am-InGaZnO$_{4}$, O atom (neighbours Zn at 2.02 Å (which has 4 O), In at 2.10 Å (5 O), In at 2.14 Å (4 O), In at 2.21 Å (5 O); 2.66 Å from the defect) at an O vacancy (charge +1; the missing O was bonded to 3 In; nearest metals In at 1.9 Å, In at 2.0 Å, In at 2.2 Å, Zn at 3.1 Å and In at 3.2 Å)
functional: r²SCAN
remark: a learned potential made the glass; it may ionize in a larger cell; this form is never the stable one in HSE06
s-orbital spin population in the atom's PAW sphere: 0.009 electrons
p component of the local spin magnetization in the PAW sphere: 0.071 electrons